Simulation summary

Compound & Space group & Theory & Hole mass (harmonic mean over directions) [m_e] \\
\hline
Ba3SSe2 & Immm & r²SCAN & 0.565 \\